Computed values

Compound  Symmetry  Functional  Result
V3RuRh4  Amm2  r2SCAN  stiffness coefficient c11 476 GPa; stiffness coefficient c12 147 GPa; stiffness coefficient c13 180 GPa; stiffness coefficient c22 468 GPa; stiffness coefficient c23 141 GPa; stiffness coefficient c33 425 GPa
MnOF  C2/m  r2SCAN+U  hole eff. mass (b direction) 1.4 mₑ; valence-band hole effective mass at an angle of 4° to c 2.3 mₑ; m_h* (4° from a*) 6.1 mₑ
K2UTe3  C2/m  r2SCAN+rVV10  maximum local spin magnetic moment μ_spin within a sphere 2.26 μ_B
CsKCo2Br8  P-1  r2SCAN+U+rVV10 shifted to the HSE06 gap  computed absorption onset energy minus bandgap 0.04 eV; direct-transition absorption onset at α = 10 × 10⁴ cm⁻¹ 2.30 eV; 589 nm absorption coefficient due to k-conserving transitions 0.00 per μm; ideal solar cell efficiency η (thickness L = 0.5 μm, direct absorption) 18.5 %
ScMnRuAl  F-43m  r2SCAN  maximum local spin magnetic moment μ_spin within a sphere 3.65 μ_B
Ba2ScPaO6  Fm-3m  r2SCAN shifted to the HSE06 gap with spin–orbit coupling  refractive index in the long-wavelength limit 1.97; electronic dielectric constant 3.87; real part of the complex refractive index at 589 nm 2.00; Abbe value 44; direct-transition absorption onset at α = 1 × 10⁴ cm⁻¹ 5.52 eV; computed absorption onset energy minus bandgap 0.41 eV
C12H8CdN2O5  P-1  r2SCAN+rVV10  atomic volume 10 A^3/atom
SrMg30TiO32  P4/mmm  r2SCAN+U  Bader partial charge averaged over Sr sites 1.46 e; Bader partial charge averaged over Mg sites 1.74 e; Bader partial charge averaged over Ti sites 1.50 e; Bader partial charge averaged over O sites -1.73 e
Cu8SnS8  P-4m2  r2SCAN  reflectivity at 450 nm 17 %; reflectivity at 550 nm 13 %; reflectivity at 633 nm 11 %; reflectivity at 650 nm 11 %
In7Se10  R32  r2SCAN+rVV10 shifted to the HSE06 gap  refractive index in the long-wavelength limit 2.58; electronic dielectric constant 6.64; real part of the complex refractive index at 589 nm 2.87; zero-frequency electronic birefringence Δn(0) 0.022; refractive-index anisotropy at 589 nm 0.073; direct-transition absorption onset at α = 1 × 10⁴ cm⁻¹ 2.20 eV
V2FePt  P4/mmm  r2SCAN  Bader partial charge averaged over V sites 0.95 e; Bader partial charge averaged over Fe sites -0.81 e; Bader partial charge averaged over Pt sites -1.08 e
YScMo2C3  Cm  r2SCAN  stiffness coefficient c46 9.1 GPa